Calculated properties

Task: estimate the HSE06@PBE result for Tl2Ga2SeTe3 in Fmm2 (+1.5% uniaxial strain along [100]).
Answer: computed electronic band gap 0.53 eV

Q: What does r2SCAN meta-GGA give for Al2V in P6/mmm, No. 191?
A: The computed electronic band gap is 0.00 eV.